Computed values

ZnMoF6 (space group C2/m), sheet, 2 layers by HLE17 -> ionization potential 9.18 eV
Fe2Sb3(10-11) slab (space group R-3c), 10.4 Å slab by GGA-PBEsol -> mean nearest-neighbour (NN) spacing 2.476 Å, film thickness t from the outermost nuclear positions 9.267 Å, minimum nearest-neighbour distance 2.442 Å
MgTeMoO6 (space group P21212), sheet, 1 layer by rVV10 -> electron effective mass 1.12 mₑ
Hf2ZrSe4 (space group P1) by GGA-PBEsol -> DOS near E_F (about ±0.4 eV) 0.482 states/eV per atom, mixing energy relative to Zr3Se4 and Hf3Se4 in the C2/m structure -5.445 meV atom⁻¹
Sc5AsTe5 (space group C2/m), (100) surface, 18.1 Å film by r²SCAN+SOC (remark: doubtful: it includes the strain energy of another functional's geometry) -> γ_surf 0.97 J/m^2
NbSn2(001) slab (space group I4/mmm), 18.5 Å slab by r²SCAN -> γ_surf 1.02 J/m^2
Y5SnTe4 (space group I4/m) by MS-B86bl -> DOS near E_F (about ±0.4 eV) 0.463 states/eV per atom
Zr3TiVN5(010) slab (space group Imm2), 6.7 Å slab by HSE (remark: not the ground state; doubtful: it includes the strain energy of another functional's geometry) -> γ_surf 1.50 J/m^2
niobium diselenide (space group P63/mmc) by vdW-DF-C09 -> DOS near E_F (about ±0.4 eV) 0.628 states/eV per atom
beryllium selenide (space group P-3m1) by PET-OMat-S+D3(BJ) (machine-learned potential) -> second-order elastic constant C44 7.50 GPa, VRH Poisson's ratio 0.253
CaFeNiAs2(100) slab (space group I-4m2), 6.0 Å slab by HSE (remark: not the ground state) -> net spin moment 0.73 μ_B/atom
Sr8BiSb2AsBr4 (space group Pm) by MACE-MPA-0 (machine-learned potential) -> volume 37.3 Å³/atom
Zr2ZnAl (space group Amm2) by BEEF-vdW -> DOS near E_F (about ±0.2 eV) 1.168 states/eV per atom, average Fermi velocity 2.863 10⁵ m/s
Ti3CrRu4 (space group P4/mmm) by PET-OMat-S (machine-learned potential) -> bulk modulus B_0 203 GPa
LaTlI (space group P-3m1), 2D form, 1L nanosheet by r²SCAN+rVV10+SOC (remark: doubtful: it includes the strain energy of another functional's geometry) -> E_f -1.24 eV atom⁻¹
Y2FeC2 (space group C2/m), (001) surface, 16.9 Å film by HSE12s (remark: doubtful) -> work function 2.27 eV